CsNa<sub>2</sub>Sn<sub>2</sub>Cl<sub>7</sub> (Imm2) was studied in r²SCAN+rVV10, where its electron effective mass along a equals 0.25 mₑ, its electron effective mass along c equals 0.82 mₑ and its effective electron mass in the b direction equals 48 mₑ.

Within HSE06, NaAgCrBr<sub>6</sub> (P312) is found to have a computed band gap in one spin channel of 4.19 eV.

C15H13N3 (P-1) was studied in r²SCAN + SOC, where its VB spin splitting equals 0.00 meV, its α (VB spin splitting) equals 0.00 eV Å, its spin splitting of the conduction band equals 0.00 meV and its spin-splitting coefficient α<sub>CB</sub> equals 0.00 eV Å.

Cs3AmSb2O6 (P-3m1) was studied in r2SCAN, where its formation energy equals -2.00 eV/atom.

Within r²SCAN shifted to the HSE06 gap, K2AuH3 (C2/c) is found to have a computed blueshift of the absorption onset from the bandgap of 0.04 eV, a lowest photon energy with direct absorption coefficient α<sub>dir</sub> ≥ 10 μm⁻¹ of 3.10 eV, an α<sub>dir</sub>(589 nm) of 1.5 per μm and a limiting efficiency of a 0.5-micrometre-thick solar cell based on the direct absorption spectrum of 22.5 %.

Within r2SCAN, Ca<sub>4</sub>PdGe (C2/c) is found to have a mean net atomic charge of Ca from Bader analysis of 1.24 e, a mean net atomic charge of Pd from Bader analysis of -2.30 e and a mean net atomic charge of Ge from Bader analysis of -2.65 e.

RbLiMnSe<sub>2</sub> (I-4m2) was studied in r²SCAN+rVV10, where its formation energy equals -1.31 eV/atom.

C<sub>14</sub>H<sub>12</sub>Br<sub>2</sub>HgN<sub>2</sub>O<sub>4</sub> (C2/c) was studied in r²SCAN+rVV10, where its size of the Br NMR quadrupolar coupling C<sub>Q</sub> equals 306 MHz and its highest nuclear quadrupole resonance frequency of bromine equals 153 MHz.

Within r²SCAN+U, FePdO4 (I41md) is found to have a 3d-projected local density of states at the Fermi level per eV per iron atom of 0.16, a 4d-projected local density of states at the Fermi level per eV per palladium atom of 0.23 and a 2p-projected local density of states at the Fermi level per eV per oxygen atom of 0.24.

Within r2SCAN, Mg<sub>5</sub>PdZn<sub>4</sub> (P4/mmm) is found to have a plasma frequency of 7.28 eV, a Fermi-surface rms average of v<sub>F</sub> of 10.9 ×10⁵ m/s, a bulk resistivity × electron mean free path of 10.7 ×10⁻¹⁶ Ω m², a minimum unscreened plasma frequency of 6.59 eV, a ħω_p (max) of 7.60 eV and a figure of merit ρλ along the optimal transport axis of 9.99 ×10⁻¹⁶ Ω m².

C7H15F6N2O2P (P21) was studied in r²SCAN+rVV10, where its electron effective mass m* equals 8.40 mₑ.

Li<sub>3</sub>B<sub>7</sub>O<sub>12</sub> (P-1) was studied in r2SCAN, where its non-SOC r2SCAN band gap equals 6.23 eV.